DFT results

At the transition-state theory on rev-vdW-DF2//r2SCAN+rVV10 level, 1-hexyne adsorbed on clean (110) surface of molybdenum (surface cell area 1.12 nm²) (remark: this method missed its lab check on desorption) shows an activation energy of non-dissociative desorption at 250 °C (Arrhenius) of 4.25 eV, a log10 of the molecular desorption rate constant in s⁻¹ at 150 °C of -31.4, a log10 of the molecular desorption rate constant in s⁻¹ at 250 °C of -21.7, a log10 of the molecular desorption rate constant in s⁻¹ at 350 °C of -15.2 and a log10 of the molecular desorption rate constant in s⁻¹ at 450 °C of -10.5. According to transition-state theory on r2SCAN+rVV10, WCl5 adsorbed on amorphous Al2O3 with 7.2 OH per nm² (1.11 nm² cell) (remark: not checked against measurements; includes a surface proton's move; one patch of a glass that a learned potential made; the adsorbed molecule has a nearly broken bond; the slab has a lower form) has an activation energy of non-dissociative desorption at 250 °C (Arrhenius) of 2.14 eV, a log10(ν$_{des}$ / s⁻¹) for desorption of the intact molecule at 250 °C of 18.9, a log10 of the molecular desorption rate constant in s⁻¹ at 150 °C of -6.6, a log10 of the molecular desorption rate constant in s⁻¹ at 250 °C of -1.7, a log10 of the molecular desorption rate constant in s⁻¹ at 350 °C of 1.6 and a log10 of the molecular desorption rate constant in s⁻¹ at 450 °C of 3.9. At the transition-state theory on optB88-vdW//r2SCAN+rVV10 level, dichlorobis(cyclopentadienyl)hafnium adsorbed on a full inhibitor layer of butanethiol (bound by BuSH → C4H9S* + ½ H2; 6.1 per nm²), less one molecule per cell, on clean (111) surface of copper (surface cell area 1.48 nm²) (remark: not checked against measurements; with estimated vibrations) shows an activation energy of non-dissociative desorption at 250 °C (Arrhenius) of 0.72 eV, a log10 of the molecular desorption rate constant in s⁻¹ at 150 °C of 9.0, a log10 of the molecular desorption rate constant in s⁻¹ at 250 °C of 10.7 and a log10 of the molecular desorption rate constant in s⁻¹ at 350 °C of 11.8. According to transition-state theory on ωB97M-V//r2SCAN+rVV10, (cyclopentadienyl)tris(dimethylamido)hafnium adsorbed on a full inhibitor layer of butanethiol (bound by BuSH + OH* → C4H9S* + H2O; 3.3 per nm²), less one molecule per cell, on amorphous HfO$_2$ with 6.7 OH/nm² (surface cell area 1.19 nm²) (remark: not checked against measurements; one patch of a glass that a learned potential made; with estimated vibrations) has an activation energy of non-dissociative desorption at 250 °C (Arrhenius) of 0.79 eV, a log10 of the molecular desorption rate constant in s⁻¹ at 150 °C of 9.7, a log10 of the molecular desorption rate constant in s⁻¹ at 250 °C of 11.5 and a log10 of the molecular desorption rate constant in s⁻¹ at 350 °C of 12.7. According to transition-state theory on rev-vdW-DF2//r2SCAN+rVV10, MoO2Cl2 adsorbed on a full inhibitor layer of bis(dimethylamino)dimethylsilane (bound by SiMe2(NMe2)2 → SiC4H12N* + C2H6N*; 1.3 per nm²) on clean (110) surface of tungsten (surface cell area 1.48 nm²) (remark: not checked against measurements; with estimated vibrations) has an activation energy of non-dissociative desorption at 400 °C (Arrhenius) of 2.79 eV, a log10 of the molecular desorption rate constant in s⁻¹ at 250 °C of -8.9, a log10 of the molecular desorption rate constant in s⁻¹ at 400 °C of -2.9 and a log10 of the molecular desorption rate constant in s⁻¹ at 550 °C of 0.9. According to transition-state theory on rev-vdW-DF2//r2SCAN+rVV10, NH3 adsorbed on a full inhibitor layer of acetic acid (bound by AcOH + OH* → C2H3O2* + H2O; 3.4 per nm²) on amorphous SiO$_2$ with 4.1 OH/nm² (surface cell area 1.45 nm²) (remark: r2SCAN+rVV10 missed its lab check on layers' densities and losses; one patch of a glass that a learned potential made; the slab has a lower form) has an activation energy of non-dissociative desorption at 250 °C (Arrhenius) of 0.40 eV, a log10 of the molecular desorption rate constant in s⁻¹ at 150 °C of 10.8, a log10 of the molecular desorption rate constant in s⁻¹ at 250 °C of 11.7, a log10 of the molecular desorption rate constant in s⁻¹ at 350 °C of 12.3 and a log10 of the molecular desorption rate constant in s⁻¹ at 450 °C of 12.7. At the transition-state theory on r2SCAN+rVV10 level, (1-ethyl-1,4-cyclohexadiene)(ethylbenzene)ruthenium adsorbed on beta-Si$_3$N$_4$ (0001) with 6.0 OH and 6.0 NH groups per nm² (surface cell area 1.50 nm²) (remark: not checked against measurements; the slab has a lower form) shows an activation energy of non-dissociative desorption at 250 °C (Arrhenius) of 0.78 eV, a log10(ν$_{des}$ / s⁻¹) for desorption of the intact molecule at 250 °C of 18.4, a log10 of the molecular desorption rate constant in s⁻¹ at 150 °C of 9.1, a log10 of the molecular desorption rate constant in s⁻¹ at 250 °C of 10.9, a log10 of the molecular desorption rate constant in s⁻¹ at 350 °C of 12.0 and a log10 of the molecular desorption rate constant in s⁻¹ at 450 °C of 12.9. At the transition-state theory on r2SCAN+rVV10 level, RuO4 adsorbed on a full inhibitor layer of ethanethiol (bound by EtSH → C2H5S* + ½ H2; 6.3 per nm²) on clean (0001) surface of ruthenium (surface cell area 1.57 nm²) (remark: not checked against measurements; each molecule is taken to wait as the bound ion; it binds more strongly between the inhibitors; the adsorbed precursor is ionized, so this holds only at about one per cell; with estimated vibrations) shows an activation energy of non-dissociative desorption at 250 °C (Arrhenius) of 1.35 eV, a log10(ν$_{des}$ / s⁻¹) for desorption of the intact molecule at 250 °C of 15.4, a log10 of the molecular desorption rate constant in s⁻¹ at 150 °C of -0.7, a log10 of the molecular desorption rate constant in s⁻¹ at 250 °C of 2.4 and a log10 of the molecular desorption rate constant in s⁻¹ at 350 °C of 4.5. According to transition-state theory on r2SCAN+rVV10, pyridine adsorbed on amorphous Ta2O5 with 4.7 OH per nm² (1.27 nm² cell) (remark: not checked against measurements; one patch of a glass that a learned potential made; the slab has a lower form) has an activation energy of non-dissociative desorption at 250 °C (Arrhenius) of 1.32 eV, a log10(ν$_{des}$ / s⁻¹) for desorption of the intact molecule at 250 °C of 17.0, a log10 of the molecular desorption rate constant in s⁻¹ at 150 °C of 1.3, a log10 of the molecular desorption rate constant in s⁻¹ at 250 °C of 4.4, a log10 of the molecular desorption rate constant in s⁻¹ at 350 °C of 6.4 and a log10 of the molecular desorption rate constant in s⁻¹ at 450 °C of 7.8. At the transition-state theory on HSE06-D3(BJ)//r2SCAN+rVV10 level, butanethiol adsorbed on amorphous TiO$_2$ with 4.1 OH/nm² (surface cell area 1.46 nm²) (remark: not checked against measurements; one patch of a glass that a learned potential made) shows an activation energy of non-dissociative desorption at 250 °C (Arrhenius) of 1.14 eV, a log10 of the molecular desorption rate constant in s⁻¹ at 150 °C of 3.9, a log10 of the molecular desorption rate constant in s⁻¹ at 250 °C of 6.6, a log10 of the molecular desorption rate constant in s⁻¹ at 350 °C of 8.3 and a log10 of the molecular desorption rate constant in s⁻¹ at 450 °C of 9.6. According to transition-state theory on r2SCAN+rVV10, tetrakis(dimethylamido)hafnium adsorbed on a full inhibitor layer of aniline (bound by aniline → C6H6N* + ½ H2; 2.0 per nm²) on clean (0001) surface of cobalt (surface cell area 1.47 nm²) (remark: not checked against measurements; the inhibitors move aside, over an unknown barrier; with estimated vibrations) has an activation energy of non-dissociative desorption at 250 °C (Arrhenius) of 0.76 eV, a log10(ν$_{des}$ / s⁻¹) for desorption of the intact molecule at 250 °C of 19.1, a log10 of the molecular desorption rate constant in s⁻¹ at 150 °C of 10.0, a log10 of the molecular desorption rate constant in s⁻¹ at 250 °C of 11.8 and a log10 of the molecular desorption rate constant in s⁻¹ at 350 °C of 12.9. At the transition-state theory on rev-vdW-DF2//r2SCAN+rVV10 level, MoO2Cl2 adsorbed on TiN(111) with NH adsorbed at full coverage in the would-be N positions of the next layer (surface cell area 0.93 nm²) (remark: not checked against measurements; crowded by its periodic images; the adsorbed molecule is an ion) shows an activation energy of non-dissociative desorption at 250 °C (Arrhenius) of 0.81 eV, a log10 of the molecular desorption rate constant in s⁻¹ at 150 °C of 6.4, a log10 of the molecular desorption rate constant in s⁻¹ at 250 °C of 8.3, a log10 of the molecular desorption rate constant in s⁻¹ at 350 °C of 9.5 and a log10 of the molecular desorption rate constant in s⁻¹ at 450 °C of 10.4. According to transition-state theory on ωB97M-V//r2SCAN+rVV10, H2O adsorbed on a full inhibitor layer of acetic acid (bound by AcOH + OH* → C2H3O2* + H2O; 4.5 per nm²) on hydroxylated m-ZrO$_2$($\bar{1}$11) with 4.5 × 10¹⁴ bridging OH/cm² (surface cell area 1.33 nm²) (remark: r2SCAN+rVV10 missed its lab check on layers' densities and losses) has an activation energy of non-dissociative desorption at 250 °C (Arrhenius) of 1.13 eV, a log10 of the molecular desorption rate constant in s⁻¹ at 150 °C of 3.0, a log10 of the molecular desorption rate constant in s⁻¹ at 250 °C of 5.6, a log10 of the molecular desorption rate constant in s⁻¹ at 350 °C of 7.3 and a log10 of the molecular desorption rate constant in s⁻¹ at 450 °C of 8.5. According to transition-state theory on HSE06-D3(BJ)//r2SCAN+rVV10, acetic acid adsorbed on wurtzite-structure (B4) CoO(0001) with 5.7 bridging OH per nm², standing in for the native oxide of cobalt (surface cell area 1.40 nm²) (remark: not checked against measurements) has an activation energy of non-dissociative desorption at 250 °C (Arrhenius) of 0.73 eV, a log10 of the molecular desorption rate constant in s⁻¹ at 150 °C of 8.7, a log10 of the molecular desorption rate constant in s⁻¹ at 250 °C of 10.3, a log10 of the molecular desorption rate constant in s⁻¹ at 350 °C of 11.5 and a log10 of the molecular desorption rate constant in s⁻¹ at 450 °C of 12.2.